{"formula": "Cu1 Ir2 Zr1", "sg": "P4/mmm, no. 123", "xc": "r²SCAN", "volume [Å³/atom]": 15.0}
{"formula": "Cl3 Fr1 Li2", "sg": "Pbcn, no. 60", "xc": "r2SCAN+rVV10", "volume [Å³/atom]": 25.8}
{"formula": "olivine lithium cobalt arsenate", "xc": "r2SCAN+U", "volume [Å³/atom]": 10.9}
{"formula": "Ir8 Mn1", "sg": "I4/mmm, no. 139", "xc": "r²SCAN", "volume [Å³/atom]": 14.1}
{"formula": "Ga4 Ni1 Pd2 Sr1", "sg": "R-3m, no. 166", "xc": "r²SCAN", "volume [Å³/atom]": 17.9}
{"formula": "Na4 O5 Re1", "sg": "P-1, no. 2", "xc": "r²SCAN", "volume [Å³/atom]": 11.8}
{"formula": "Mg1 Pd1 Sn2", "sg": "P21/m, no. 11", "xc": "r²SCAN", "volume [Å³/atom]": 21.6}
{"formula": "Hg1 Se2 Zr1", "sg": "R-3m, no. 166", "xc": "r2SCAN+rVV10", "volume [Å³/atom]": 26.9}
{"formula": "Al9 La1 Pd2", "sg": "I41/amd, no. 141", "xc": "r²SCAN", "volume [Å³/atom]": 17.2}
{"formula": "Y3AuZn", "sg": "Cmcm", "xc": "r²SCAN", "volume [Å³/atom]": 25.0}
{"formula": "Am1 Cs1 O8 W2", "sg": "C2/c, no. 15", "xc": "r²SCAN", "volume [Å³/atom]": 14.3}
{"formula": "Cl6 In1 Mn2 Na1", "sg": "C2/c, no. 15", "xc": "r2SCAN+U+rVV10", "volume [Å³/atom]": 26.4}
{"formula": "SrAg2P4O12", "sg": "P4/nbm", "xc": "r²SCAN", "volume [Å³/atom]": 13.3}
{"formula": "Fe7 Pt1", "sg": "Im-3m, no. 229", "xc": "r²SCAN", "volume [Å³/atom]": 12.4}
{"formula": "Ge2 Nb5 Sb1", "sg": "I4/mcm, no. 140", "xc": "r²SCAN", "volume [Å³/atom]": 17.6}
{"formula": "Au2 Ga1 In1 Y1", "sg": "P4/nmm, no. 129", "xc": "r²SCAN", "volume [Å³/atom]": 21.1}
{"formula": "Fr2CuI5", "sg": "Fmmm", "xc": "r2SCAN+rVV10", "volume [Å³/atom]": 46.4}
{"formula": "C14H8AgN5", "sg": "C2/c", "xc": "r2SCAN+rVV10", "volume [Å³/atom]": 10.6}
{"formula": "Pd6AuSn", "sg": "P4/mmm", "xc": "r²SCAN", "volume [Å³/atom]": 15.8}
{"formula": "CaBiRuO6", "sg": "P-31c", "xc": "r²SCAN", "volume [Å³/atom]": 13.7}
{"formula": "Cu5 Zn4", "sg": "I4/mmm, no. 139", "xc": "r²SCAN", "volume [Å³/atom]": 12.3}
{"formula": "Er1 Ho1 Se4 Tl2", "sg": "P2/m, no. 10", "xc": "r2SCAN+rVV10", "volume [Å³/atom]": 28.0}
{"formula": "Br3 Cd1 Na1", "sg": "R-3, no. 148", "xc": "r2SCAN+rVV10", "volume [Å³/atom]": 28.4}
{"formula": "Ba7BiTe5", "sg": "Cmcm", "xc": "r2SCAN+rVV10", "volume [Å³/atom]": 44.8}
{"formula": "Au1 Cu1 Zn3", "sg": "P21/m, no. 11", "xc": "r²SCAN", "volume [Å³/atom]": 14.5}
{"formula": "Ag1 Al2 Ga2 Mg2", "sg": "C2/m, no. 12", "xc": "r²SCAN", "volume [Å³/atom]": 19.2}
{"formula": "Ni5 Y2 Zn5", "sg": "Pmmm, no. 47", "xc": "r²SCAN", "volume [Å³/atom]": 14.7}
{"formula": "Al2 In1 Pd5", "sg": "I4/mmm, no. 139", "xc": "r²SCAN", "volume [Å³/atom]": 15.1}
{"formula": "Cr1 S4 Ti1 V1", "sg": "Cm, no. 8", "xc": "r²SCAN", "volume [Å³/atom]": 17.1}
{"formula": "Ga4 Mn1 Ni1 Sc2", "sg": "Amm2, no. 38", "xc": "r²SCAN", "volume [Å³/atom]": 16.1}
{"formula": "La1 Se3 Zr1", "sg": "C2/m, no. 12", "xc": "r2SCAN+rVV10", "volume [Å³/atom]": 25.8}
{"formula": "Ge1 In3 Pt1 Rh1 Y3", "sg": "P-6, no. 174", "xc": "r²SCAN", "volume [Å³/atom]": 21.8}